Computed values

According to LDA, Pb3SeTe2 (space group P-3m1) has a V/N of 30.3 Å^3/atom.
At the r2SCAN level, rhombohedral CsPbBr3 (space group R-3c, No. 167) (biaxial ε∥ = +1.5%, (0001) plane) (remark: without LO-TO splitting) shows a highest Γ-point phonon frequency of 154 cm-1.
At the HSE06 level, Ga2AlBAs4 (space group I-42m) (on the lattice of Ga2AlBP4) shows a theoretical minimum direct band gap of 1.407 eV.
According to PBEsol, tetragonal InGa2P2As (space group I-4m2, No. 119) has an electron effective mass m* of 0.06 m_0.
At the PBEsol level, monoclinic GaAl5P5As (space group Cm, No. 8) shows a V/N of 20.8 Å^3/atom.
At the PBEsol level, tetragonal MnCo2Ga3 (space group P4/mmm, No. 123) shows a magnetic moment of 0.40 μ_B/atom.
According to r2SCAN, InN (space group P-6m2) has a D(E) averaged from about 0.2 eV below to about 0.2 eV above EF of 0.100 states/eV per atom.
According to MS0, K2LiOCl (space group P4/mmm) has an E_f of -1.71 eV atom⁻¹.
At the HSE06 level, WNi2 (space group Immm) (+2% biaxial strain in the (001) plane, other dimensions held) shows a lowest optical-branch frequency at the BZ center (negative for an imaginary mode) of 127.0 cm-1.
According to r²SCAN+D3(BJ)-ATM, monoclinic ZnMoO4 (space group P2/c, No. 13) has a theoretical E_gap of 2.52 eV. Measurements on ZnMoO4 (P2/c) find a band gap of 3.22 eV (wolframite).
According to PBEsol, orthorhombic GaAl4NAs4 (space group Imm2, No. 44) (at p = 6 GPa) has a D(E) averaged from about 0.2 eV below to about 0.2 eV above EF of 0.027 states/eV per atom.
According to PBEsol, Mo4Cu (space group I4/m) (on the lattice of Mo4Ag) has a bulk resistivity at room temperature of 48.5 μΩ cm.